Task: estimate the PBE0-D3(BJ)//ωB97X-D3(BJ) result for the gas-phase dissociative electron attachment e⁻ + GaMe(NH2) → GaMe + NH2⁻ (remark: not checked against measurements).
Answer: 0 K thermochemical threshold energy 1.58 eV

Task: estimate the LAK on r2SCAN geometries result for a Zn atom (bonded to 4 O; to 3 O without the defect; 2.51 Å from the defect) at interstitial H (charge -1; as a hydroxyl; nearest metals In at 2.5 Å, Zn at 2.5 Å, In at 2.9 Å, Zn at 3.0 Å and In at 3.2 Å) in amorphous In-Ga-Zn oxide (In:Ga:Zn = 2:2:1) (remark: such values missed their lab check; a learned potential made the glass; metals trap two of the electrons, and in HSE06 such forms are almost never as stable as charge +1; includes a lasting rearrangement of the glass).
Answer: nuclear quadrupole coupling constant C_Q of ⁶⁷Zn -14.1 MHz

Q: What does HSE06-D3(BJ)//r2SCAN+rVV10 give for the reaction Li* + F* + C2H6(g) → Li vacancy + Li(C2H5)(g) + HF(g) at a top Li atom (originally bonded to 5 F) on (100) facet of LiF (periodic surface cell, 1.18 nm² in area) (remark: r2SCAN+rVV10 missed its lab check on which materials etch)?
A: The overall energy of reaction per atom etched is 6.98 eV.

Q: What does ωB97M-V/SMD//B3LYP-D4 give for the Ga–O bond-breaking reaction between OH⁻ and Ga(OH)2(H2O)-OSi(OH)3 (gallium silicate in the cluster approximation) under aqueous conditions (hydrolysis reaction, 3 additional explicit waters, etchant concentration 1 mol/L) (remark: this method missed its lab check; the metal has fewer neighbors than in many solids, so may react far more easily than its film; the metal may hold too few waters; ωB97M-V's barriers on metals are below measured ones; forms with a further bridge, which can be much lower, were left out)?
A: The gas-phase ΔEel part of the activation Gibbs energy at 25 °C is 94.3 kJ mol⁻¹, the contribution of implicit solvation to the free energy of activation at 25 °C is -5.9 kJ mol⁻¹, the vibrational zero-point term in the activation Gibbs energy at T = 25 °C is -22.7 kJ mol⁻¹, the thermal contribution to the activation enthalpy (excluding zero-point energy) at 25 °C is -2.2 kJ mol⁻¹ and the entropic component of the activation free energy (−TΔS, 25 °C) is 3.6 kJ mol⁻¹.